DFT results

Crystal	Theory	Electron affinity energy [eV]
⅔ H + ⅓ F on Si(111) at −3% strain	VASP (HSE06)	4.59